Crystal & Space group & Case & Method & Result \\
\hline
TiGaSb & Fdd2 & +0.8% biaxial strain in the (010) plane & PBEsol & electronic DOS in a window of about ±0.2 eV centered on the Fermi energy 0.380 states/eV per atom; strain-induced change in total energy 0.903 meV atom⁻¹; average in-plane stress (σ_xx + σ_yy)/2 (tensile > 0) 1.582 GPa \\
cubic Zr3CrN4 & Pm-3m, #221 & cell parameters taken from HfZr3N4 & PBEsol & electronic DOS in a window of about ±0.2 eV centered on the Fermi energy 0.344 states/eV per atom; spin polarization P close to the Fermi level 9.21 %; highest spin moment of any atom 3.009 μB \\